one excess H2O in molecular or dissociated (2 OH) form in a-InGaZnO (In/Ga/Zn = 4/1/1), at a site beside a void where it rests at charge 0 as two hydroxyls, with O bonded to Zn at 2.08 Å, In at 2.26 Å, In at 2.26 Å, and O bonded to In at 2.09 Å, In at 2.17 Å, Fermi level at the conduction band minimum, against water vapour | DFT-r2SCAN (remark: a learned potential made the glass; not checked against measurements, and a related check on crystals missed; without dispersion; one site in one model) | formation energy (charge 0): -1.03 eV
fluorite CaF$_{2}$, O at the F position | DFT-HSE06 (remark: the host's gap may be too narrow; not checked against measurements) | transition level above valence band (+1/0): 2.16 eV | transition level below conduction band (+1/0): 7.29 eV | transition level above valence band (0/-1): 4.19 eV | transition level below conduction band (0/-1): 5.26 eV
a-SiO$_{2}$ with OH coverage of 4.1 nm⁻², C atom (in a molecule with no bond to the surface; bonded to 3 H and N; one of 4 alike) of intact adsorbed SiMe2(NMe2)2, coverage = 0.69/nm2 | r2SCAN ΔSCF on r2SCAN+rVV10 geometries (remark: not checked against measurements; one small patch, and a learned potential made the glass; the surface is metastable, as it has a lower form) | core-level C 1s binding-energy shift (relative to C bonded to 3 H and N in gaseous SiMe2(NMe2)2): 0.35 eV | initial-state part of the C 1s shift (relative to C bonded to 3 H and N in gaseous SiMe2(NMe2)2): 1.01 eV | final-state (screening) part of the C 1s shift (relative to C bonded to 3 H and N in gaseous SiMe2(NMe2)2): -0.66 eV
amorphous In-Ga-O with In:Ga = 1:1, O atom (bonded to 3 In; 3.16 Å from the defect) at an O vacancy holding one H (charge -1; as H on metal; the missing O was bonded to 1 In and 2 Ga; nearest metals Ga at 1.9 Å, Ga at 2.1 Å, In at 2.2 Å, In at 3.5 Å and Ga at 3.7 Å) | HSE06 on r2SCAN geometries (remark: such values missed their lab check; a learned potential made the glass; metals trap two of the electrons, and in HSE06 such forms are almost never as stable as charge +1) | quadrupole coupling C_Q of ¹⁷O: 4.95 MHz
pair of neutral Ag and Hg atoms in vacuum, lowest-energy state found, with respect to the isolated atoms | scalar-relativistic LDA (remark: not checked against measurements) | interaction energy (0.4 Å apart): 8300.5 eV | interaction energy (0.45 Å apart): 5783.7 eV | interaction energy (0.5 Å apart): 4159.2 eV | interaction energy (0.6 Å apart): 2307.1 eV | interaction energy (0.7 Å apart): 1329.2 eV | interaction energy (0.8 Å apart): 784.4 eV
M-phase (P21/c) ZrO$_{2}$ ($\bar{1}$01) film with 8 layers of metal ions and vacuum on both sides, surface loading of 3 HF for every 35 Å² of each face | PBEsol on r2SCAN+rVV10 geometries (remark: not checked against measurements; sensitive to the arrangement of H) | magnitude of the difference between its faces' vacuum levels: 0.00 eV
freestanding (011)-oriented HfO$_{2}$ thin film 8 cation layers thick, cut from the ferroelectric orthorhombic Pca2_1 phase, c as the polar axis, biaxial strain of -1.5%, OH⁻/H⁺ adsorbed on the positive/negative polar surfaces, 1 each per 36 Å² | r2SCAN+rVV10 (remark: not checked against measurements) | surface energy (mean of both faces, relative to the equally strained crystal and free H2O at 0 K): 1.46 J/m² | energy relative to the bulk monoclinic (P21/c) phase without strain and free H2O at 0 K: 474.5 meV per cation | energy of the equally strained crystal that it was cut from relative to the bulk monoclinic (P21/c) phase without strain: 64.5 meV per cation
trigonal Li$_{7}$Pb$_{2}$ (space group No. 164), r2SCAN-optimized geometry | r2SCAN + spin-orbit coupling + Boltzmann transport with a constant relaxation time (remark: the same calculation in r2SCAN missed its lab check on Hall coefficients for a constant mean free path; so anisotropic that a polycrystal's value can lie far from the mean) | ordinary weak-field Hall coefficient at 295 K (negative if electron-like) (field along a): 2.71 ×10⁻¹⁰ m³/C | ordinary weak-field Hall coefficient at 295 K (negative if electron-like) (field along c): 9.15 ×10⁻¹⁰ m³/C | ordinary weak-field Hall coefficient at 295 K (negative if electron-like) (averaged over directions): 4.86 ×10⁻¹⁰ m³/C
uncovered GaN(10$\bar{1}$0) surface, reaction HfCl4 → HfCl3* + Cl* (dissociative adsorption), surface supercell of 0.99 nm² | r2SCAN+rVV10 | Bader charge of the reacting Ga atom at the transition state: 1.67 e | Bader charge of the reacting N atom at the transition state: -1.65 e | Bader charge of the reacting Hf atom at the transition state: 2.45 e | Bader charge of the reacting Cl atom at the transition state: -0.64 e
gaseous Ga(CF3), name: (trifluoromethyl)gallium | ωB97M-V//ωB97X-D3(BJ) | vertical ionization energy: 9.18 eV
gas-phase ion-pair formation e⁻ + MoO2Me → MoO2⁻ + CH3⁺ + e⁻ | B2GP-PLYP-D3(BJ)//ωB97X-D3(BJ) (remark: not checked against measurements) | thermochemical threshold energy at 0 K: 10.92 eV
BuOH adsorbed on β-Si3N4(0001) with 6.0 F and 6.0 NH per nm², coverage 0.67 per nm², intact | r2SCAN+rVV10 | deformation energy of the surface: 0.06 eV | deformation energy of the adsorbate: 0.01 eV | interaction energy of the deformed adsorbate and surface: -0.73 eV | nonlocal dispersion term of the adsorption energy: -0.29 eV